Calculated properties

Compound  System  Theory  Remark  Result
bixbyite lanthanum oxide  Pb_La defect, on the 8a site with 6 O neighbours at a mean 2.45 Å  DD-RSH-CAM  -  shortest Pb–O bond length, q = +1 2.22 Å; magnitude of the Pb displacement from its lattice site for defect charge +1 0.01 Å; shortest Pb–O bond length, q = -1 2.56 Å; magnitude of the Pb displacement from its lattice site for defect charge -1 0.03 Å; shortest Pb–O bond length, q = -2 2.54 Å; magnitude of the Pb displacement from its lattice site for defect charge -2 0.44 Å
Si dangling bond with three O back-bonds plus an added Cl atom near the interface between SiO2 and Si(001), model 2  2.6 Å into the amorphous SiO2 from interface 1  HISS  one site in one model; the site was built around H, so may be tight; a lower structure may be missing; not checked against measurements  Cl binding energy at fixed charge state q = 0 (free-atom reference, positive = bound) 4.63 eV; Eb vs. free Cl atom (EF at Si midgap, positive if bound) 4.63 eV; Eb vs. free Cl atom (EF = EC of Si, positive if bound) 4.63 eV
the aqueous cleavage of the Al-O bond of Al(OH)2(H2O)-OSi(OH)3 (a cluster model of a silicate of Al) by HF  3 further explicit waters, etchant at 1 mol/L, a path on which the metal first binds the new group  DLPNO-CCSD(T)/CBS//B3LYP-D4 plus ωB97M-V/SMD solvation  this method missed its lab check; includes the metal's uptake of water; the metal may hold too few waters; forms with a further bridge, which can be much lower, were left out  free energy of the pre-reaction complex with respect to the isolated reactants at 25 °C -8.4 kJ/mol; TS2 free energy referenced to the free reactants (H-transfer step, T = 25 °C) -17.3 kJ/mol
freestanding HfO2 membrane with (010) faces and 6 cation layers, derived from the polar oIII polymorph (Pca2_1)  polar axis c, with 3 H2O taken up on each face per 26 Å² cell  HSE06 on r2SCAN+rVV10 geometries  the same calculation in r2SCAN+rVV10 missed its lab check; the bare film is only metastable  E_ads per H2O on the clean slab (negative if exothermic) -1.243 eV